Calculated properties

Crystal  Space group  Case  Method  Remark  Result
Pd10CdGaAs2  Pmmm  -0.5% biaxial strain in the (100) plane  r²SCAN  -  electronic density of states near the Fermi level (within about 0.4 eV) 0.297 states/eV per atom; elastic strain energy 0.484 meV per atom; direction-averaged in-plane stress σip (positive for tension) -0.930 GPa
hexagonal Hf₆NiGa₂  P6̄2m, #189  under uniaxial strain of -1.5% in the [0001] direction  r²SCAN  -  unit-cell parameter a 7.726 Å; c-axis length 3.294 Å; density ρ 12.37 g/cm^3; mean NN distance 2.734 Å; smallest first-neighbour distance of hafnium 2.558 Å; distance from hafnium to the furthest atom in its first coordination sphere 3.294 Å
hexagonal CaRh₃Si₂  P6/mmm, #191  -  PET-MAD-S 1.6 (machine-learned potential)  -  compression modulus 156 GPa
cubic Sc₆In₂N  Fm3̄m, #225  -  vdW-DF-cx  -  calculated E_gap 0.00 eV
orthorhombic ZnNi₅  Cmmm, #65  -  r²SCAN  doubtful  ΔHf -0.07 eV per atom
monoclinic SnReS₄  P2/m, #10  same cell size and shape as SnReSe₄  r2SCAN+rVV10  -  mean NN distance 2.488 Å; ⟨dNN⟩ (S site, 3-fold coordination) 2.554 Å
Pb3HgTe4  P-1  P-1 order  MGGAC  doubtful: the gap is so narrow that the bands may be crossed or inverted  calculated E_gap 0.12 eV
triclinic Ag₅Cu₂Au  P1, #1  -  GGA-PBEsol  -  ΔHf 0.03 eV per atom